DFT results

DFT-r2SCAN predicts that the recoil ejection of Br from the surface of (110) surface of molybdenum, initially bare, with 3.6 bromine atoms added per square nanometer (outermost Br atom with 3 Br-Mo bonds to the surface, recoil along the outward surface normal, 0.84 nm² cell, 0 K) has a mean bromine-molybdenum bond length to the surface before the kick of 2.71 Å, a Bader effective charge of the struck bromine atom before momentum transfer of -0.54 e and an average Bader charge on the bonded Mo neighbours prior to recoil of 0.09 e.